Task: estimate the rVV10 result for SnGeO3 (#146).
Answer: formation energy from the elements -1.56 eV per atom

Task: estimate the DFT-r2SCAN result for ordered Mg0.75Zn0.25O (#47) (-3% uniaxial strain along [010], other dimensions held).
Answer: E_strain 9.407 meV/atom and σ (uniaxial, tension positive) -10.98 GPa

Q: What does r²SCAN+D3(BJ)-ATM give for Rh2LaB2O (#139)?
A: The electronic density of states near the Fermi level (within about 0.2 eV) is 0.336 states/eV per atom.

Q: What does DFT-r2SCAN give for Cu2ZnSnS3Se (P1) (+2% uniaxial strain along [010])?
A: The E_strain is 1.341 meV/atom and the σ (uniaxial, tension positive) is 1.061 GPa.

Q: What does DFT-HSE06 give for Ca3SeC3 (Cmmm) (+1% uniaxial strain along [010]) (remark: without LO-TO splitting)?
A: The maximum zone-center phonon frequency (no LO-TO splitting) is 1674 1/cm.

Task: estimate the DFT-PBEsol result for PtPdRh8 (#83) (remark: without LO-TO splitting).
Answer: maximum zone-center phonon frequency (no LO-TO splitting) 238 1/cm

Task: estimate the DFT-HSE06 result for TiCaO3 (#148).
Answer: calculated minimum direct band gap 5.436 eV
Experimentally, TiCaO3 (orthorhombic perovskite, Pnma) has a smallest direct gap of 3.5 eV (Gamma-Gamma, approximate).

Task: estimate the SevenNet-0 (machine-learned potential) result for Zn2Au2Pd (#166) (at 3 GPa) (remark: without LO-TO splitting).
Answer: maximum zone-center phonon frequency (no LO-TO splitting) 153 1/cm

Q: What does MACE-MPA-0 (machine-learned potential) give for NiRh4 (#87)?
A: The average volume per atom is 13.6 Å3/atom.

Task: estimate the DFT-HSE06 result for HfTaNbSi6 (P2).
Answer: average volume per atom 14.9 Å3/atom

Task: estimate the MS1 result for NbZnF6 (#149) (at 5 GPa).
Answer: electronic density of states near the Fermi level (within about 0.2 eV) 1.243 states/eV per atom

Q: What does DFT-PBEsol give for NiPtGe2Si2 (#166)?
A: The bulk elastic modulus is 143 GPa.